compound, symmetry, case, theory, result
TiAuIn2, P4/mmm, -, r2SCAN, a-axis length 4.323 Å; c-axis lattice parameter 4.094 Å
delta-Al3Ni2, -, "Ni-site Bi (Bi_Ni), 1 out of 12", r2SCAN, a-axis length 4.083 Å; c-axis lattice parameter 4.936 Å; mean dopant-site bond length (CN = 11) 2.801 Å; volumetric strain based on volume per atom 5.490 %
Hf4GaSnN2, P-6m2, "Hf-site Zr (Zr_Hf) (site 2 of 2), 1 out of 16", r2SCAN, a-axis length 3.230 Å; c-axis lattice parameter 14.19 Å; mean dopant-site bond length (CN = 3) 2.281 Å; volumetric strain based on volume per atom 0.298 %
NiSnSb, Pmn21, -, r2SCAN, a-axis length 3.504 Å; lattice parameter b 5.469 Å; c-axis lattice parameter 6.505 Å; density 7.969 g/cm^3; nearest-neighbor distance averaged over all atoms 2.550 Å; shortest interatomic distance 2.532 Å
WC-type molybdenum mononitride, -, "N-site Br (Br_N), Br doping level: 3.7%", r2SCAN, a-axis length 2.886 Å; c-axis lattice parameter 2.870 Å; mean dopant-site bond length (CN = 6) 2.431 Å; volumetric strain based on volume per atom 2.793 %
FeCo5Al4, P4/mmm, -, PBEsol, a-axis length 2.823 Å; c-axis lattice parameter 14.09 Å; density 6.777 g/cm^3; nearest-neighbor distance averaged over all atoms 2.436 Å; shortest interatomic distance 2.410 Å
Cd7S6Se, R3m, "As substituting for S (site 2 of 6), 1 in 18", r2SCAN, a-axis length 4.181 Å; c-axis lattice parameter 72.14 Å; mean dopant-site bond length (CN = 4) 2.593 Å; volumetric strain based on volume per atom 0.571 %
Ti2Pt2NiCuAl2, P-4m2, "Mn substituting for Cu, 1 in 4", r2SCAN, a-axis length 4.299 Å; c-axis lattice parameter 6.066 Å; mean dopant-site bond length (CN = 8) 2.621 Å; volumetric strain based on volume per atom -0.600 %